orthorhombic calcium carbide (Ca₂C₃) (Pnnm) by PBEsol → m_h* (harmonic average over directions) 1.382 m_0, polycrystalline shear modulus in the Voigt-Reuss-Hill approximation 12.72 GPa, aggregate Young's modulus Y (VRH) 35.85 GPa, max. Γ phonon freq. (computed cell) 1681 cm⁻¹, Poisson's ratio (Hill) 0.409, polycrystalline P-wave velocity 5.960 km/s
monoclinic magnesium manganese fluoride (MgMnF₄) (C2/c) by r2SCAN (remark: doubtful) → m_h* (harmonic average over directions) 5.020 m_0
triclinic I2 S2 Zr1 (P-1) by LDA → m_h* (harmonic average over directions) 1.524 m_0
triclinic Al1 As4 Ga10 In1 Sb8 (P1) by mBJ → m_h* (harmonic average over directions) 0.129 m_0
monoclinic cesium rubidium cadmium phosphide (CsRbCd₂P₂) (C2/m) by AM05 → m_h* (harmonic average over directions) 0.079 m_0
monoclinic manganese palladium oxide (MnPdO₄) (C2/m) by r2SCAN (remark: not the ground state; doubtful) → m_h* (harmonic average over directions) 2.693 m_0
Ba2SrIn2As2P2 (Cm) by PBEsol (remark: doubtful: the gap is so narrow that the bands may be inverted) → m_h* (harmonic average over directions) 0.531 m_0
monoclinic Cl5 F1 Rb3 Rh1 (Cm) by r2SCAN (remark: doubtful) → m_h* (harmonic average over directions) 5.693 m_0